DFT results

CaLaCrWO6 (Pc)
functional: r2SCAN+U
La quadrupolar coupling constant CQ (absolute value): 49.0 MHz
highest-frequency La NQR line: 9.95 MHz
principal component of the electric field gradient at the chromium site: -2.35 ×10²¹ V/m²
chromium electric field gradient (EFG) asymmetry parameter: 0.74
Cr quadrupolar coupling constant CQ (absolute value): 8.52 MHz
highest-frequency Cr NQR line: 4.63 MHz